Simulation summary

We ran r²SCAN+U on CoGeRuO6 (space group P-31c) (at 600 K) (remark: metallic, and in good metals electrons carry most of the heat; the lattice part leaves out scattering by electrons, so may be too high) and found that its intragrain lattice thermal conductivity along a for a grain size of 100 nm is 3.5 W/m·K, its κ_L ∥ b (within one 100 nm grain) is 3.5 W/m·K and its lattice contribution to the thermal conductivity along c within one grain of size 100 nm is 2.6 W/m·K. When CuNiAuO₄ (space group Imma, #74) (T/K = 600) is calculated with r²SCAN+U (remark: metallic, and in good metals electrons carry most of the heat; the lattice part leaves out scattering by electrons, so may be too high), the intragrain lattice thermal conductivity along a for a grain size of 100 nm is 2.6 W/m·K, the κ_L ∥ b (within one 100 nm grain) is 3.1 W/m·K and the lattice contribution to the thermal conductivity along c within one grain of size 100 nm is 2.7 W/m·K. We ran r2SCAN on Ca₂AlSbO₆ (space group P2₁/c, #14) (T/K = 300) and found that its intragrain lattice thermal conductivity along a for a grain size of 100 nm is 5.2 W/m·K, its κ_L ∥ b (within one 100 nm grain) is 5.1 W/m·K and its lattice contribution to the thermal conductivity along c within one grain of size 100 nm is 5.4 W/m·K. When ZnV₃O₇ (space group P1̄, #2) (T/K = 300) is calculated with r²SCAN+U, the intragrain lattice thermal conductivity along a for a grain size of 100 nm is 1.8 W/m·K, the κ_L ∥ b (within one 100 nm grain) is 1.7 W/m·K and the lattice contribution to the thermal conductivity along c within one grain of size 100 nm is 1.8 W/m·K.